| formula | system | theory | remark | result |
|---|---|---|---|---|
| bare TiN(100) slab | reaction MoCl5 → MoCl4* + Cl* at a full inhibitor layer of 1-hexyne (bound by BuCCH → C6H9* + ½ H2; 5.6 per nm²), surface cell area 1.78 nm² | rev-vdW-DF2//r2SCAN+rVV10 | not checked against measurements; the inhibitors move aside, over an unknown barrier | reaction energy (from the separated reactants to the adsorbed products) -2.51 eV |
| pristine Mo(110) | reaction Ru(tmm)(CO)3 → Ru(tmm)(CO)2* + CO* (Ru(tmm)(CO)3 = tricarbonyl(trimethylenemethane)ruthenium) at a full inhibitor layer of acetic acid (bound by AcOH → C2H3O* + O* + ½ H2; 3.9 per nm²), surface cell area 1.54 nm² | optB88-vdW//r2SCAN+rVV10 | not checked against measurements | reaction energy (from the separated reactants to the adsorbed products) -0.62 eV |
| reaction Hhfac* → hfac* + H* on Rh(111) | Hhfac: hexafluoroacetylacetone (enol), hfac: hexafluoroacetylacetonate | optB88-vdW//rev-vdW-DF2 | not checked against measurements | reaction energy (each species adsorbed separately) -0.06 eV |
| OOH(ads) → O2(ads) + H(ads) on the Cu(111) surface | - | rev-vdW-DF2 | not checked against measurements | reaction energy (each species adsorbed separately) 0.50 eV |
| bond scission in SiH2Cl* yielding SiH2* + Cl* on Si-terminated HfSi(210) (axes chosen so that b < c < a) | - | optB88-vdW//rev-vdW-DF2 | not checked against measurements | reaction energy (each species adsorbed separately) -0.44 eV |
| pristine Ru(0001) surface | reaction MoCl4* → MoCl3* + Cl* (further dissociation; following MoCl5 → MoCl4* + Cl*; the grafted Mo is bonded to one Ru of the surface), 1.01 nm² supercell | r2SCAN+rVV10 | not checked against measurements | reaction energy (to the product, at the best site found) 0.31 eV |
| hydroxyl-terminated α-Al2O3(0001), 15.3 bridging OH per nm² | reaction OH* + aniline → NHPh* + H2O (surface group's replacement), 1.37 nm² supercell | rev-vdW-DF2//r2SCAN+rVV10 | not checked against measurements; the product isn't quite the equation's | reaction energy (from the separated reactants to the separated products) 2.43 eV; reaction energy (from the separated reactants to the adsorbed products, before desorption) 1.26 eV; desorption energy of the gaseous product 1.18 eV |
| splitting off of C from adsorbed CHCHCHC, leaving adsorbed CHCHCH, on Si-terminated tetragonal WSi2(112) | - | rev-vdW-DF2 | not checked against measurements; the surface itself rearranges | reaction energy (each species adsorbed separately) 0.90 eV |
| the reaction Ir(CH2CHCH2)(CO)3* + O* → Ir(CH2CCH2)(CO)3* + OH* on Ir(111) | - | optB88-vdW//rev-vdW-DF2 | this method puts whole depositions too far uphill; a bond is so stretched that an adsorbate may be little more than its pieces; a ligand is bound by another atom than usual | reaction energy (each species adsorbed separately) 0.00 eV |
| elementary step CH3NH* → CH3* + NH* on RhAl(110) with mixed Al/Rh termination | - | RPBE//rev-vdW-DF2 | not checked against measurements | reaction energy (each species adsorbed separately) 0.05 eV |
| hydroxylated monoclinic HfO2(-111) with terminal OH, bridging OH and H2O densities of 2.3, 2.3 and 2.3 nm⁻², respectively | etch step HBr(g) → Br (on 1 Hf) + H (on 1 O) (HBr splitting its H-Br bond, starting over Hf and O), 1.31 nm² supercell | ωB97M-V//r2SCAN+rVV10 | not checked against measurements | reaction energy (from the separated reactants to the product) -1.63 eV; energy of the same dissociation (from the separated reactants to its lowest product found, which may be bonded otherwise than in the equation) -1.64 eV |
| the reaction CH3C(C)(CH2)NH2* → CH3C(C)NH2* + CH2* on Co(0001) | - | rev-vdW-DF2 | not checked against measurements | reaction energy (each species adsorbed separately) -0.16 eV |
| methyl-terminated OSG (SiCOH) with Me/Si ≈ 0.33 (Si30C10O55H30 cell) | reaction Si-O + HF → Si-F + H-O of one molecule with one Si-O bond, lowest among the bonds of this kind examined | r2SCAN+rVV10 | this method missed its lab check on reaction energies; the glass is a bond-switching model | reaction energy (from the free gas and the empty glass, negative if favourable) -0.98 eV |
| amorphous WO3, OH coverage 4.1 nm⁻² (native WOx model) | reaction Hf(NMe2)4 → HfC8H24N4(H2)* (in which the surface's O-H bond parts, with what it took from the surface in brackets; Hf(NMe2)4 = tetrakis(dimethylamido)hafnium) at a full inhibitor layer of (dimethylamino)trimethylsilane (bound by SiMe3(NMe2) + H* → SiC3H9* + C2H7N; 2.7 per nm²), surface cell area 1.46 nm² | optB88-vdW//r2SCAN+rVV10 | not checked against measurements; one patch of a glass that a learned potential made | reaction energy (from the separated reactants to the adsorbed products) 1.14 eV |
| reaction SiH2SiH2* → 2 SiH2* on Si-terminated C49-TiSi2(021) (axes a < c < b) | - | r2SCAN+rVV10//rev-vdW-DF2 | not checked against measurements | reaction energy (each species adsorbed separately) 0.35 eV |
| the reaction SiCl2I2* → SiCl2I* + I* on Ni-terminated δ-Ni2Si(100) (axes b < a < c) | - | optB88-vdW//rev-vdW-DF2 | not checked against measurements; a bond is so stretched that an adsorbate may be little more than its pieces | reaction energy (each species adsorbed separately) -1.84 eV |